barium copper titanium telluride (BaCu$_{2}$TiTe$_{4}$) (P3$_{1}$21, #152) | r²SCAN | heat of formation: -0.80 eV/atom
BaCu (P63/mmc) | r2SCAN+rVV10 | heat of formation: -0.02 eV/atom
Dy$_{3}$Mg$_{13}$ intermetallic (Pm$\bar{3}$m, #221) | PBEsol | heat of formation: -0.05 eV/atom
Hg2GaTe3Br (Pc) | r2SCAN+rVV10 | heat of formation: -0.34 eV/atom
CsSiCl3 (R3m) | r2SCAN+rVV10 | heat of formation: -1.52 eV/atom
Sc4ZrP5 (P63/mmc) | r²SCAN | heat of formation: -1.66 eV/atom
Sr3TeO6 (I41/a) | HSE06 | heat of formation: -2.36 eV/atom
molybdenum germanide (Mo$_{2}$Ge) (I4/mcm, #140) | r²SCAN | heat of formation: 0.05 eV/atom
PbSiF6 (R-3m) | r2SCAN+rVV10 | heat of formation: -3.20 eV/atom
delafossite AlCuO$_{2}$ (R$\bar{3}$m, #166) | HSE06 | heat of formation: -2.19 eV/atom
Fe3Te (Pmmn) | r²SCAN | heat of formation: 0.00 eV/atom
lithium beryllium selenide (Li$_{2}$BeSe$_{2}$) (Ibam, #72) | r2SCAN+rVV10 | heat of formation: -1.16 eV/atom
Sn3P4 (P-43m) | r2SCAN+rVV10 | heat of formation: 0.03 eV/atom
BAsO$_{3}$ (P2$_{1}$3, #198) | r²SCAN | heat of formation: -1.89 eV/atom
SiSe$_{4}$ (P$\bar{4}$, #81) | r2SCAN+rVV10 | heat of formation: -0.16 eV/atom
protactinium ruthenium arsenide (Pa$_{4}$Ru$_{7}$As$_{6}$) (Im$\bar{3}$m, #229) | r²SCAN | heat of formation: -0.81 eV/atom